Simulation summary

Calculations on a V(Cu)[0] center in trigonal Cu2FeSr3O9 (P-3) (supercell of 45 atoms) with DFT-r2SCAN yield a mean outward shift of the defect site's first shell of neighbours of 0.134 Å and a largest shift of a host atom of 0.166 Å. Calculations on rhombohedral AlMo4Nb2Ti (R-3m) with DFT-r2SCAN yield a lattice constant a of 4.505 Å, a lattice constant c of 21.96 Å, a density of 8.321 g/cm³, a mean distance to the nearest neighbour of 2.715 Å and a shortest distance between two atoms of 2.680 Å. With DFT-r2SCAN, we obtain for a Si(Ni)[0] center (site 2 of 5) in orthorhombic Ni5CoSi6 (Pmm2) (supercell of 48 atoms) a mean outward shift of the defect site's first shell of neighbours of 0.021 Å and a largest shift of a host atom of 0.151 Å. Calculations on a Si(Sn)[0] center (next to 3 Ge and 1 Si) in trigonal SnGeSi4 (P3m1) (36-atom supercell, elemental reference states) with r2SCAN+SOC (remark: doubtful: it includes the strain energy of another functional's geometry) yield a formation energy of -0.6 eV.